tetragonal Be$_{3}$As$_{2}$ (beryllium arsenide) (space group P4$_{2}$/nmc, tetragonal) was studied in HSE06, where its calculated bandgap energy equals 1.20 eV.
Within r2SCAN, double perovskite Sr2AlTaO6 (space group Fm-3m) is found to have a calculated bandgap energy of 4.18 eV.
Within HSE06, Zn3Te2Se (space group Cc) is found to have a calculated bandgap energy of 2.23 eV.
Within HSE06, Cd4In8Sn4AsP15 (space group Cm) is found to have a calculated bandgap energy of 1.24 eV.
As measured, GaP (phase not stated) has a band gap of 2.25 eV (300 K, thermal band gap). hexagonal GaP (gallium phosphide) (space group P6$_{3}$mc, hexagonal) was studied in HSE06, where its calculated bandgap energy equals 2.25 eV.
As measured, TlInS2 (C2/c) has a band gap of 2.2 eV (indirect). TlSe-type TlInS2 (space group I4/mcm) was studied in DD-r²SCANH with spin-orbit coupling, where its calculated bandgap energy equals 1.56 eV.
half-Heusler TiCoSb (space group F-43m) was studied in HSE06, where its calculated bandgap energy equals 1.40 eV.
Within HSE06, triclinic Hg1 O8 Sm1 W2 (space group P$\bar{1}$, triclinic) (remark: 4f levels left out) is found to have a calculated bandgap energy of 3.83 eV.
hexagonal B1 Be1 C1 N3 (space group P6$_{3}$/m, hexagonal) was studied in HSE06, where its calculated bandgap energy equals 3.38 eV.
trigonal Ba5 O15 Pt2 W2 (space group P321, trigonal) (non-spin-polarized) was studied in r2SCAN, where its calculated bandgap energy equals 1.27 eV.
Within G0W0 with spin-orbit coupling, PtSnS (space group P213) is found to have a calculated bandgap energy of 1.13 eV.
Within r2SCAN, tetragonal B1 O8 Si1 Ta1 Zr1 (space group I$\bar{4}$m2, tetragonal) is found to have a calculated bandgap energy of 3.81 eV.